First-principles data

amorphous In2O3, reaction In-O + H2 → In-H + H-O of one molecule with one In-O bond, at one 2.05 Å bond picked for a low product, with the attacked In bonded to 5 O, and the leaving O to 3 In at angles of 100° and 141° to the bond, in the product by r2SCAN+rVV10 (remark: a learned potential made the glass; other bonds change too; reducing the cations instead may be far more favourable; the attacked bond doesn't fully break) → leaving-group distance d(In–O_lg) at the attacked In 2.30 Å, In···H separation of the attacked centre and the guest molecule's attacking atom 1.74 Å, H–H separation between the attacking and transferring atoms of the molecule 3.31 Å, internuclear distance r from the migrating H to the leaving-group O 1.06 Å